Simulation summary

compound  system  functional  remark  result
amorphous Si–N–O (36.4 at.% Si, 18.2 at.% N and 45.5 at.% O)  interstitial Cl, mean over sites, Fermi level at the valence band's top, against Cl2 molecules  r²SCAN  the same calculation in HSE06 failed its lab check in oxides; a learned potential made the glass  formation energy (charge +1) 0.65 eV; formation energy (charge 0) 0.79 eV; formation energy (charge -1) 1.68 eV
amorphous Al79Ti14La7 oxide  -  r2SCAN+rVV10  a learned potential made the glass  Cahill-Pohl minimum thermal conductivity at 300 K 1.3 W/(m K); Cahill-Pohl minimum thermal conductivity at high temperature 1.7 W/(m K); longitudinal speed of sound 7.41 km/s; transverse speed of sound 3.95 km/s
amorphous C-H-Si (28 at.% H and 21 at.% Si, balance C, 2.037 g/cc)  -  r2SCAN with HSE06's shift  a learned potential made the glass; this method failed a lab check: refractive index  refractive index at 633 nm 2.809
amorphous Al39Si35Ba26 oxide  -  r2SCAN+rVV10  a learned potential made the glass  harmonic heat capacity (100 K) 0.222 J/(g K); harmonic heat capacity (150 K) 0.322 J/(g K); harmonic heat capacity (200 K) 0.404 J/(g K); harmonic heat capacity (250 K) 0.471 J/(g K); harmonic heat capacity (300 K) 0.525 J/(g K); harmonic heat capacity (400 K) 0.604 J/(g K)
amorphous Al$_{0.32}$Si$_{0.32}$Ta$_{0.22}$Y$_{0.14}$O$_{1.88}$  -  r²SCAN  a learned potential made the glass  formation energy -3.096 eV/atom
amorphous Zr58Bi19Ti16Hf7 oxide  -  r2SCAN+rVV10  a learned potential made the glass  mean Born charge (Bi) 4.38 e; mean Born charge (Hf) 4.97 e; mean Born charge (O) -2.63 e; mean Born charge (Ti) 4.73 e; mean Born charge (Zr) 5.29 e
amorphous SrTiO3  In on Ti's site  HSE06  this method missed its lab check; a learned potential made the glass; only 2 of 6 sites gave a value  standard deviation over sites of the vertical level above valence band (charge -1 to 0) 0.00 eV; standard deviation over sites of the vertical level above valence band (charge -2 to -3) 0.20 eV
amorphous Si–B–C–N (35 at.% Si, 11 at.% B, 46 at.% C and 8 at.% N, 2.866 g/cc)  -  r2SCAN+rVV10  a learned potential made the glass  harmonic heat capacity (500 K) 1.07 J/(g K); harmonic heat capacity (600 K) 1.16 J/(g K)
amorphous HfZrO$_x$N$_y$ (Hf:Zr = 54:46, O:N = 67:33)  -  r2SCAN+rVV10  a learned potential made the glass  Cahill-Pohl minimum thermal conductivity at 300 K 0.97 W/(m K); Cahill-Pohl minimum thermal conductivity at high temperature 1.1 W/(m K); longitudinal speed of sound 5.32 km/s; transverse speed of sound 2.75 km/s
amorphous In$_{0.81}$Sn$_{0.11}$Zn$_{0.08}$O$_{1.52}$  -  r2SCAN+rVV10  a learned potential made the glass  Cahill-Pohl minimum thermal conductivity at 300 K 0.88 W/(m K); Cahill-Pohl minimum thermal conductivity at high temperature 0.97 W/(m K); longitudinal speed of sound 4.92 km/s; transverse speed of sound 2.42 km/s
amorphous Fe$_{0.56}$B$_{0.22}$P$_{0.22}$  -  r²SCAN  a learned potential made the glass; this method failed its lab check  vibrational thermal conductivity at 300 K 0.71 W/(m K)
amorphous Al29Ti27Zr25Hf19 oxide  -  r2SCAN+rVV10  a learned potential made the glass  Cahill-Pohl minimum thermal conductivity at 300 K 1.1 W/(m K); Cahill-Pohl minimum thermal conductivity at high temperature 1.3 W/(m K); longitudinal speed of sound 5.89 km/s; transverse speed of sound 3.11 km/s
amorphous ZrAlSiHfO$_x$N$_y$ (Zr:Al:Si:Hf = 52:24:19:5, O:N = 64:36)  -  r2SCAN+rVV10  a learned potential made the glass  harmonic heat capacity (100 K) 0.170 J/(g K); harmonic heat capacity (150 K) 0.275 J/(g K); harmonic heat capacity (200 K) 0.362 J/(g K); harmonic heat capacity (250 K) 0.431 J/(g K); harmonic heat capacity (300 K) 0.483 J/(g K); harmonic heat capacity (400 K) 0.554 J/(g K)
amorphous SiTiO$_x$N$_y$ (Si:Ti = 91:9, O:N = 88:12)  -  HSE06  a learned potential made the glass  calculated gap with tail states 3.867 eV
amorphous Ta$_{0.35}$Te$_{0.65}$O$_{2.175}$  -  r2SCAN+rVV10  a learned potential made the glass; this method failed its lab check; its conductivities tend to be low  Allen-Feldman thermal conductivity (600 K) 0.655 W/(m K)
amorphous Al70Si25Zr5 oxide  -  r2SCAN+rVV10  a learned potential made the glass  harmonic heat capacity (500 K) 0.953 J/(g K); harmonic heat capacity (600 K) 1.01 J/(g K)